First-principles data

compound; symmetry; case; functional; remark; result; measured
Cu2SrGeS4; I-42m, #121; -; hybrid DFT (HSE06); -; "calculated density 4.181 g/cm^3; avg. NN distance rNN 2.353 Å; a-axis length 6.307 Å; lattice parameter c 8.298 Å; mean distance d_avg of the 4 nearest atoms from the Sr site 2.980 Å"; Cu2SrGeS4 (trigonal): density = 4.12 g/cm³ (from lattice parameters, X-ray)
Cu2WCl6; R3, #146; -; r2SCAN+D3(BJ); -; "calculated density 4.512 g/cm^3; avg. NN distance rNN 2.240 Å; a-axis length 6.266 Å; lattice parameter c 17.00 Å; mean distance d_avg of the 6 nearest atoms from the W site 2.369 Å"; -
Ca2HfO4; I4/mmm, #139; -; DFT (r2SCAN); doubtful; calculated density 5.415 g/cm^3; -
Pt3Ir2Al; Cmmm, #65; -; DFT-PBEsol; -; "calculated density 19.09 g/cm^3; avg. NN distance rNN 2.669 Å; a-axis length 3.849 Å; lattice parameter b 11.59 Å; lattice parameter c 7.779 Å; mean distance d_avg of the 12 nearest atoms from the Ir site 2.740 Å"; -
TiSn; P63/mmc, #194; -; DFT (r2SCAN); -; "calculated density 5.131 g/cm^3; avg. NN distance rNN 2.721 Å; a-axis length 4.783 Å; lattice parameter c 5.441 Å; mean distance d_avg of the 4 nearest atoms from the Ti site 2.741 Å"; -
NbMoWPt2Si6; P1; P1 order with 0% unlike pairs; DFT (r2SCAN); -; "calculated density 9.719 g/cm^3; avg. NN distance rNN 2.495 Å; a-axis length 4.739 Å; lattice parameter b 6.566 Å; lattice parameter c 11.16 Å"; -
Pb2HgSnTe4; P2/m; -; DFT (r2SCAN); -; "calculated density 7.941 g/cm^3; avg. NN distance rNN 3.154 Å; a-axis length 7.809 Å; lattice parameter b 4.507 Å; lattice parameter c 7.865 Å; conventional-cell β 110.0 deg"; -
Rb2Sc2As2S; I4/mmm, #139; -; DFT (r2SCAN); -; "calculated density 3.599 g/cm^3; avg. NN distance rNN 2.809 Å; a-axis length 4.828 Å; lattice parameter c 17.53 Å; mean distance d_avg of the 4 nearest atoms from the As site 2.977 Å"; -
rock-salt YSe; -; -1.6% strain applied along the [001] axis; DFT (r2SCAN); -; "calculated density 5.907 g/cm^3; avg. NN distance rNN 2.834 Å; shortest center-to-vertex distance in the Y coordination polyhedron 2.834 Å; distance from yttrium to the furthest atom in its first coordination sphere 2.886 Å; mean transverse strain ε_trans 0.192 %"; -
MnCuCoAl; F-43m, #216; -; DFT (r2SCAN); -; "calculated density 6.803 g/cm^3; avg. NN distance rNN 2.530 Å; a-axis length 5.844 Å; mean distance d_avg of the 8 nearest atoms from the Cu site 2.530 Å"; -
Y2CoIr2Pd; C2/m, #12; -; DFT (r2SCAN); not the ground state; "calculated density 11.48 g/cm^3; avg. NN distance rNN 2.702 Å; a-axis length 8.662 Å; lattice parameter b 5.434 Å; lattice parameter c 5.265 Å; conventional-cell β 121.8 deg"; -
MoGe3S4Se4; P3m1, #156; -; rev-vdW-DF2; -; "calculated density 5.030 g/cm^3; avg. NN distance rNN 2.493 Å; a-axis length 3.482 Å; lattice parameter c 23.84 Å; mean distance d_avg of the 6 nearest atoms from the Ge site 2.511 Å"; -